Computed values

Task: estimate the PBEsol on rescaled r²SCAN geometries result for a free-standing 1.1 nm thick (100) film of Mo (space group Im-3m) (7 atomic layers, 300 K, current along [001]) (remark: not checked against measurements; functionals differ widely on its moments).
Answer: width-normalized ballistic conductance at ΔEF = -0.2 eV 11.3 G₀/nm, width-normalized ballistic conductance at ΔEF = -0.1 eV 13.9 G₀/nm, width-normalized ballistic conductance at ΔEF = +0.1 eV 15.1 G₀/nm and width-normalized ballistic conductance at ΔEF = +0.2 eV 14.4 G₀/nm

Task: estimate the r²SCAN ΔSCF result for a Ga atom (with a share of the trapped electrons; neighbours O at 1.86, 1.89 and 1.97 Å; nearest metal Zn at 2.35 Å; 3.22 Å from the defect) at an O vacancy holding one H (charge -1; as H on metal; the missing O was bonded to 2 Ga and 1 Zn; nearest metals Zn at 1.6 Å, Ga at 1.8 Å, Zn at 3.0 Å, Ga at 3.2 Å and Zn at 3.3 Å) in Ga-Zn-O in the amorphous phase (Ga:Zn at. ratio 1:2) (remark: not checked against measurements; a learned potential made the glass; metals trap two of the electrons, and in HSE06 such forms are almost never as stable as charge +1; without the cell's charged background, about 0.2 eV higher per unit of positive charge).
Answer: Ga 2p BE shift vs. mean Ga BE of the defect-free film -0.51 eV

Task: estimate the HISS result for Cl_i in amorphous InGaZnO4 generated with a cooling rate of 3 K/ps (mean over sites, Fermi level at the conduction band minimum, against ½Cl2) (remark: a learned potential made the glass; not checked against measurements).
Answer: formation energy of the defect in the -1 charge state -1.05 eV

Q: What does optB88-vdW//rev-vdW-DF2 give for the reaction Ru(C2H5)Cp(CO)2* + O* → Ru(cyclo[CCHCHCHCH])(C2H5)(CO)2* + OH* on Ru(10-11) (remark: the same calculation in rev-vdW-DF2 missed its lab check; a lower minimum lies just before the saddle)?
A: The barrier height from the separately adsorbed reactants is 0.83 eV.